First-principles data

LAK on r2SCAN geometries predicts that P42/mnm SnO2 containing 8.6×10²⁰ Hf atoms/cm³ in place of 3.12% of the Sn atoms (periodically doped with neutral impurities, r2SCAN cell parameters from before doping, excluding SOC) (remark: not checked against measurements) has a v_doped/v_undoped (conduction band velocity, supercell folding corrected, at the filling level for one electron per dopant) of 0.98, an unfolded conduction-band spectral weight at the Fermi level expected for one electron per dopant of 97 %, a Hf character of the conduction band at the Fermi level corresponding to one electron per dopant of 0.4 % and a projection of the pristine host conduction band onto the atom the dopant replaces, at the Fermi energy assuming one electron per dopant of 1.8 %.
r2SCAN predicts that SiGe (space group F-43m) doped with Pb to 1.5×10²¹ cm⁻³ (6.25% substitution of Si) (ordered alloy, periodically repeated neutral dopants, lattice constants fixed at the undoped r2SCAN values, no SOC) (remark: not checked against measurements) has a v_doped/v_undoped (conduction band velocity, supercell folding corrected, at the filling level for one electron per dopant) of 1.01, an unfolded conduction-band spectral weight at the Fermi level expected for one electron per dopant of 94 %, a Pb character of the conduction band at the Fermi level corresponding to one electron per dopant of 4.5 % and a projection of the pristine host conduction band onto the atom the dopant replaces, at the Fermi energy assuming one electron per dopant of 3.0 %.
HSE06 on r2SCAN geometries predicts that Tl-doped In2O3 (Ia-3, 6.25% of In sites substituted, 1.9×10²¹ cm⁻³) (ordered neutral dopants, site CN = 6 (O neighbors), undoped-host lattice (r2SCAN), site sym. 2, w/o SOC) (remark: not checked against measurements; another form is close in energy, and other methods may prefer it) has a v_doped/v_undoped (conduction band velocity, supercell folding corrected, at the filling level for one electron per dopant) of 0.98, an unfolded conduction-band spectral weight at the Fermi level expected for one electron per dopant of 89 %, a Tl character of the conduction band at the Fermi level corresponding to one electron per dopant of 14 % and a projection of the pristine host conduction band onto the atom the dopant replaces, at the Fermi energy assuming one electron per dopant of 3.2 %.
LAK on r2SCAN+rVV10 geometries gives vanadium-doped 2H-MoSe2 (P63/mmc) at a doping concentration of 2.0×10²¹ cm⁻³ (12.5% of Mo sites) (bulk layered host at its undoped r2SCAN+rVV10 lattice constants, regularly spaced neutral dopants, without spin-orbit effects) (remark: not checked against measurements) a Fermi velocity relative to that of the undoped band, corrected for supercell zone folding of 0.97, a Bloch spectral weight of the unfolded band at the Fermi level E_F of 81 %, a fraction of the band's weight on vanadium at the Fermi surface of 15 % and a projected weight of the undoped band on the atom to be replaced, at the Fermi surface of 9.4 %.
LAK on r2SCAN geometries gives R3m-phase InGaZnO4 doped on the Ga site at Si/(Si + Ga) = 25 at.% (3.1×10²¹ Si atoms/cm³) (non-SOC calculation, crystal with distinct Ga and Zn layers, ordered array of charge-neutral dopants, undoped lattice constants from r2SCAN) (remark: not checked against measurements) a Fermi velocity relative to that of the undoped band, corrected for supercell zone folding of 0.94, a Bloch spectral weight of the unfolded band at the Fermi level E_F of 90 %, a fraction of the band's weight on silicon at the Fermi surface of 2.8 % and a projected weight of the undoped band on the atom to be replaced, at the Fermi surface of 4.5 %.
HSE06 on r2SCAN geometries predicts that GaAs (F-43m) with Se on 3.7% of the As sites (8.1×10²⁰ cm⁻³) (periodic array of neutral dopants, at the undoped r2SCAN lattice, no spin-orbit coupling) (remark: not checked against measurements) has a Fermi velocity relative to that of the undoped band, corrected for supercell zone folding of 0.97, a Bloch spectral weight of the unfolded band at the Fermi level E_F of 93 %, a fraction of the band's weight on selenium at the Fermi surface of 4.9 % and a projected weight of the undoped band on the atom to be replaced, at the Fermi surface of 1.4 %.
r2SCAN predicts that bulk ZnO (P63mc) in which sulfur occupies 6.25% of the oxygen positions (impurity density 2.6×10²¹ cm⁻³) (periodically doped with neutral impurities, r2SCAN cell parameters from before doping, excluding SOC) (remark: not checked against measurements) has a v_doped/v_undoped (conduction band velocity, supercell folding corrected, at the filling level for one electron per dopant) of 1.01, an unfolded conduction-band spectral weight at the Fermi level expected for one electron per dopant of 92 %, a S character of the conduction band at the Fermi level corresponding to one electron per dopant of 2.8 % and a projection of the pristine host conduction band onto the atom the dopant replaces, at the Fermi energy assuming one electron per dopant of 3.7 %.
r2SCAN gives β-phase Ga2O3 (C2/m) at a doping level of 1.6×10²¹ cm⁻³ (Si substituting for 4.17% of the Ga atoms) (periodic supercell, dopant charge state q = 0, site next to 4 O, undoped r2SCAN cell parameters, site point group m, SOC not included) (remark: not checked against measurements) a Fermi velocity relative to that of the undoped band, corrected for supercell zone folding of 0.99, a Bloch spectral weight of the unfolded band at the Fermi level E_F of 98 %, a fraction of the band's weight on silicon at the Fermi surface of 0.8 % and a projected weight of the undoped band on the atom to be replaced, at the Fermi surface of 2.0 %.
r2SCAN predicts that β-Ga2O3:In (C2/m, [In] = 9.5×10²⁰ cm⁻³, on 2.5% of Ga sites) (neutral dopant in a periodic supercell, site coordinated by 6 O, undoped r2SCAN lattice parameters, without SOC) (remark: not checked against measurements) has a v_doped/v_undoped (conduction band velocity, supercell folding corrected, at the filling level for one electron per dopant) of 1, an unfolded conduction-band spectral weight at the Fermi level expected for one electron per dopant of 99 %, an In character of the conduction band at the Fermi level corresponding to one electron per dopant of 2.1 % and a projection of the pristine host conduction band onto the atom the dopant replaces, at the Fermi energy assuming one electron per dopant of 1.3 %.
TASK on r2SCAN geometries predicts that GaAs (F-43m) with Si on 1.56% of the As sites (3.4×10²⁰ cm⁻³) (periodic array of neutral dopants, at the undoped r2SCAN lattice, no spin-orbit coupling) (remark: not checked against measurements) has a Fermi velocity relative to that of the undoped band, corrected for supercell zone folding of 0.98, a Bloch spectral weight of the unfolded band at the Fermi level E_F of 92 %, a fraction of the band's weight on silicon at the Fermi surface of 3.0 % and a projected weight of the undoped band on the atom to be replaced, at the Fermi surface of 1.2 %.
TASK on r2SCAN geometries gives 4H-SiC (P63mc) with B on 6.25% of the Si sites (3.0×10²¹ cm⁻³) (periodic array of neutral dopants, site beside 4 C (hexagonal), at the undoped r2SCAN lattice, site symmetry 3m, no spin-orbit coupling) (remark: not checked against measurements; another form is close in energy, and other methods may prefer it) a Fermi velocity relative to that of the undoped band, corrected for supercell zone folding of 0.98, a Bloch spectral weight of the unfolded band at the Fermi level E_F of 82 %, a fraction of the band's weight on boron at the Fermi surface of 3.8 % and a projected weight of the undoped band on the atom to be replaced, at the Fermi surface of 1.7 %.
r2SCAN gives Hf-substituted R3m InGaZnO4 (In-site fraction 6.25%, dopant density 7.7×10²⁰ cm⁻³) (crystal with Ga and Zn in separate layers, periodic array of neutral dopants, at the undoped r2SCAN lattice, site symmetry 3m, no spin-orbit coupling) (remark: not checked against measurements; another form is close in energy, and other methods may prefer it) a Fermi velocity relative to that of the undoped band, corrected for supercell zone folding of 0.98, a Bloch spectral weight of the unfolded band at the Fermi level E_F of 99 %, a fraction of the band's weight on hafnium at the Fermi surface of 0.7 % and a projected weight of the undoped band on the atom to be replaced, at the Fermi surface of 1.8 %.
HSE06 on r2SCAN geometries gives Si3Ge (P-4m2) with a substitutional Sn concentration of 3.8×10²⁰/cm³ (3.12% of Ge lattice sites) (ordered alloy, periodically repeated neutral dopants, lattice constants fixed at the undoped r2SCAN values, no SOC) (remark: not checked against measurements) a v_doped/v_undoped (conduction band velocity, supercell folding corrected, at the filling level for one electron per dopant) of 1, an unfolded conduction-band spectral weight at the Fermi level expected for one electron per dopant of 100 %, a Sn character of the conduction band at the Fermi level corresponding to one electron per dopant of 1.4 % and a projection of the pristine host conduction band onto the atom the dopant replaces, at the Fermi energy assuming one electron per dopant of 1.3 %.
r2SCAN gives P-4m2 Si3Ge containing P_Ge substitutional defects at 7.5×10²⁰ cm⁻³ (6.25% of all Ge sites) (ordered alloy, periodically repeated neutral dopants, lattice constants fixed at the undoped r2SCAN values, no SOC) (remark: not checked against measurements) a Fermi velocity relative to that of the undoped band, corrected for supercell zone folding of 0.98, a Bloch spectral weight of the unfolded band at the Fermi level E_F of 96 %, a fraction of the band's weight on phosphorus at the Fermi surface of 3.8 % and a projected weight of the undoped band on the atom to be replaced, at the Fermi surface of 1.7 %.
HSE06 on r2SCAN geometries predicts that 4H-SiC (P63mc) at a substitutional Bi doping level of 7.6×10²⁰/cm³ (1.56% of Si lattice sites) (r2SCAN cell dimensions of the dopant-free crystal, periodic neutral dopants, k site 4-fold coordinated by C, local point group 3m, spin-orbit effects excluded) (remark: not checked against measurements; another form is close in energy, and other methods may prefer it) has a v_doped/v_undoped (conduction band velocity, supercell folding corrected, at the filling level for one electron per dopant) of 0.98, an unfolded conduction-band spectral weight at the Fermi level expected for one electron per dopant of 92 %, a Bi character of the conduction band at the Fermi level corresponding to one electron per dopant of 5.8 % and a projection of the pristine host conduction band onto the atom the dopant replaces, at the Fermi energy assuming one electron per dopant of 1.0 %.
HSE06 on r2SCAN geometries gives c-Ge (Fd-3m) at a substitutional Ga doping level of 6.8×10²⁰ cm⁻³ (atomic fraction 1.56%) (neutral dopants on a regular lattice, r2SCAN cell of the dopant-free crystal, SOC off, L valley used for the CBM) (remark: not checked against measurements) a Fermi velocity relative to that of the undoped band, corrected for supercell zone folding of 1.01, a Bloch spectral weight of the unfolded band at the Fermi level E_F of 96 %, a fraction of the band's weight on gallium at the Fermi surface of 2.7 % and a projected weight of the undoped band on the atom to be replaced, at the Fermi surface of 1.6 %.
LAK on r2SCAN geometries gives Sn-substituted 4H-SiC (P63mc, 6.25% of C atoms replaced, dopant density 3.0×10²¹ cm⁻³) (periodic neutral impurity centers of 3m symmetry, hexagonal site with a first shell of 4 Si, pristine r2SCAN lattice vectors, non-SOC calculation) (remark: not checked against measurements; another form is close in energy, and other methods may prefer it; the doped cell is a semimetal) a v_doped/v_undoped (conduction band velocity, supercell folding corrected, at the filling level for one electron per dopant) of 0.94, an unfolded conduction-band spectral weight at the Fermi level expected for one electron per dopant of 75 %, a Sn character of the conduction band at the Fermi level corresponding to one electron per dopant of 5.4 % and a projection of the pristine host conduction band onto the atom the dopant replaces, at the Fermi energy assuming one electron per dopant of 1.4 %.
TASK on r2SCAN geometries predicts that c-Ge (Fd-3m) at a substitutional Sb doping level of 2.0×10²⁰ cm⁻³ (atomic fraction 0.463%) (neutral dopants on a regular lattice, r2SCAN cell of the dopant-free crystal, SOC off, L valley used for the CBM) (remark: not checked against measurements) has a Fermi velocity relative to that of the undoped band, corrected for supercell zone folding of 1, a Bloch spectral weight of the unfolded band at the Fermi level E_F of 99 %, a fraction of the band's weight on antimony at the Fermi surface of 1.1 % and a projected weight of the undoped band on the atom to be replaced, at the Fermi surface of 0.5 %.
r2SCAN predicts that Ia-3 In2O3 with 9.5×10²⁰ Nb atoms/cm³ occupying 3.12% of the In positions (ordered neutral dopants, site CN = 6 (O neighbors), undoped-host lattice (r2SCAN), site sym. 2, w/o SOC) (remark: not checked against measurements; another form is close in energy, and other methods may prefer it; the mass is rough, as the band is strongly mixed) has a Fermi velocity relative to that of the undoped band, corrected for supercell zone folding of 0.75.
HSE06 on r2SCAN geometries predicts that In2O3 (Ia-3) with Ti on 3.12% of the In sites (9.5×10²⁰ cm⁻³) (periodic array of neutral dopants, site beside 6 O, at the undoped r2SCAN lattice, site symmetry 2, no spin-orbit coupling) (remark: not checked against measurements; another form is close in energy, and other methods may prefer it) has a Fermi velocity relative to that of the undoped band, corrected for supercell zone folding of 0.98, a Bloch spectral weight of the unfolded band at the Fermi level E_F of 96 %, a fraction of the band's weight on titanium at the Fermi surface of 0.9 % and a projected weight of the undoped band on the atom to be replaced, at the Fermi surface of 1.6 %.
LAK on r2SCAN geometries gives the F-43m GaAs host with beryllium incorporated at 1.56% of the gallium lattice positions (3.4×10²⁰ cm⁻³) (periodically doped with neutral impurities, r2SCAN cell parameters from before doping, excluding SOC) (remark: not checked against measurements) a Fermi velocity relative to that of the undoped band, corrected for supercell zone folding of 0.99, a Bloch spectral weight of the unfolded band at the Fermi level E_F of 99 %, a fraction of the band's weight on beryllium at the Fermi surface of 0.4 % and a projected weight of the undoped band on the atom to be replaced, at the Fermi surface of 0.4 %.
LAK on r2SCAN geometries gives SiGe (space group F-43m) doped with Pb to 1.5×10²¹ cm⁻³ (6.25% substitution of Ge) (ordered alloy, periodically repeated neutral dopants, lattice constants fixed at the undoped r2SCAN values, no SOC) (remark: not checked against measurements) a v_doped/v_undoped (conduction band velocity, supercell folding corrected, at the filling level for one electron per dopant) of 1.01, an unfolded conduction-band spectral weight at the Fermi level expected for one electron per dopant of 95 %, a Pb character of the conduction band at the Fermi level corresponding to one electron per dopant of 4.3 % and a projection of the pristine host conduction band onto the atom the dopant replaces, at the Fermi energy assuming one electron per dopant of 3.3 %.
HSE06 on r2SCAN geometries predicts that bulk ZnO (P63mc) in which boron occupies 6.25% of the zinc positions (impurity density 2.6×10²¹ cm⁻³) (periodically doped with neutral impurities, r2SCAN cell parameters from before doping, excluding SOC) (remark: not checked against measurements; the mass is rough, as the band is strongly mixed) has a Fermi velocity relative to that of the undoped band, corrected for supercell zone folding of 0.87.
r2SCAN predicts that the F-43m SiGe host with tin incorporated at 0.926% of the silicon lattice positions (2.2×10²⁰ cm⁻³) (ordered alloy, periodically repeated neutral dopants, lattice constants fixed at the undoped r2SCAN values, no SOC) (remark: not checked against measurements) has a v_doped/v_undoped (conduction band velocity, supercell folding corrected, at the filling level for one electron per dopant) of 1, an unfolded conduction-band spectral weight at the Fermi level expected for one electron per dopant of 99 %, a Sn character of the conduction band at the Fermi level corresponding to one electron per dopant of 0.4 % and a projection of the pristine host conduction band onto the atom the dopant replaces, at the Fermi energy assuming one electron per dopant of 0.4 %.